Calculated properties

When In₃CrO₆ [Ia3̄] is calculated with r2SCAN+U+rVV10, the volume is 12.2 Å³/atom.
When BaPtBi [P6̄m2] is calculated with r2SCAN+rVV10, the formation energy is -0.86 eV/atom.
We ran r2SCAN meta-GGA on LaPd₂Si₂ [I4/mmm] and found that its shear modulus is 59 GPa and its Young's modulus is 153 GPa.
When NpHBr₂ [P6₃/mmc] is calculated with HSE06 hybrid DFT, the calculated least direct gap is 3.27 eV.
When CsFe(SO₄)₂ [P3̄] is calculated with r2SCAN+U, the bulk modulus is 29 GPa.
We ran a search for hops corrected in HSE06 (with a learned potential, which alone relaxed some or all structures) on Bi₂MgMnO₆ [P2₁/c] (ion: Cu, by: interstitial, directions: 1) (remark: here with no correction for the supercell's size) and found that its migration barrier for interstitial Cu along the easiest path, by HSE06 is 1.128 eV.
We ran r2SCAN, against HSE06's band edges on the Ga_Si defect in MgCdSi₂P₄ [I4̄] and found that its defect's donor level, below the conduction-band bottom is 1.81 eV, its defect's acceptor level, above the valence-band top is 0.30 eV and its defect's deepest level, from the nearer band edge is 0.30 eV.
We ran r2SCAN meta-GGA on the (001) surface of Zr3TlS [Cmcm] and found that its surface energy is 1.46 J/m2.
We ran r2SCAN+rVV10 on CuBS₂ [I4̄2d] and found that its shear modulus is 70 GPa and its Young's modulus is 177 GPa.
We ran r2SCAN meta-GGA on Cu [Fm3̄m] and found that its mean energy of a set of vacancies is 1.16 eV.
When V₆GeAs [Pm3̄] is calculated with r2SCAN meta-GGA, the net magnetic moment is 0.00 μB/atom.
When CsBi5Te8 [C2/m] is calculated with r2SCAN+rVV10, the bulk modulus is 26 GPa.
When CaPt₂AlSi [P4/nmm] is calculated with r2SCAN meta-GGA, the net magnetic moment is 0.00 μB/atom.
When K₂NaGaAs₂ [Ibam] is calculated with r2SCAN+rVV10, for its lowest face, the surface energy is 0.25 J/m² and the ionisation energy of the face is 2.30 eV.
When Ti₂ZnAl [P4/mmm] is calculated with DFT (PBEsol), the bulk modulus is 122 GPa.
When TlSrPS₄ [Pnma] is calculated with r2SCAN meta-GGA, the net magnetic moment is 0.00 μB/atom.